First-principles data

Compound; Symmetry; Case; Theory; Remark; Result
Zr2Cu; I4/mmm; wavelength: 633, thickness: 10; PBE, from the optical spectrum; -; intraband plasma frequency 3.96 eV
rhombohedral Y2LaSi; R-3m; -; PBEsol; -; "lowest optical phonon frequency at Γ 40 cm⁻¹; highest Γ-point phonon frequency without LO–TO splitting 316 cm⁻¹; in-phase vibration frequency of La and its periodic replicas 46 cm⁻¹"
tetragonal Pt3Ge; I4/mcm; -; r2SCAN; -; E_f -0.31 eV atom⁻¹
cubic SnCe3C; Pm-3m; -; r2SCAN+rVV10; -; E_f -0.60 eV atom⁻¹
ZnUO4; Imma; -; r2SCAN+rVV10; -; "density 8.34 g/cm3; ΔE vs. competing phases -27 meV atom⁻¹; E_coh 5.92 eV atom⁻¹"
hexagonal RhMg; P-6m2; -; r2SCAN; -; "density 6.98 g/cm3; ΔE vs. competing phases 152 meV atom⁻¹; E_coh 3.89 eV atom⁻¹; N(E_F) 0.45 per eV per atom"
orthorhombic Zn3Tm; Pnma; -; r2SCAN; -; "density 8.70 g/cm3; ΔE vs. competing phases -10 meV atom⁻¹; N(E_F) 0.41 per eV per atom"
trigonal Al2Zn; P-3m1; -; r2SCAN; -; atomic volume 15.5 Å³/atom
monoclinic W2K2O7; P21/c; -; r2SCAN; -; low-frequency dielectric constant 16.8
orthorhombic NaCN2H; Pbcm; -; r2SCAN; -; theoretical VBM–CBM gap 4.68 eV
rhombohedral Cu5NaKP3; R3m; -; r2SCAN+rVV10; -; atomic volume 17.0 Å³/atom
orthorhombic Li2Sb; Pmmn; wavelength: 555, thickness: 10; PBEsol, for the best-conducting or the mean polarisation; above a zero of ε1 at 2.67 eV that is too damped to count; lowest plasmon excitation energy (polarization-averaged or polarized along the best-conducting direction) 12.94 eV